Simulation summary

AlAgSiS4 (space group I-4, no. 82) was studied in PBEsol, where its electron effective mass equals 0.36 m₀.